formula  space group  functional  remark  mixing energy relative to Sr2CoMoO6 and Ca2CoMoO6 in the I4/m structure [meV per atom]
MoCoCaSrO6  I-4, no. 82  r²SCAN  doubtful: the cell and its end members may not have kept one structure  4.683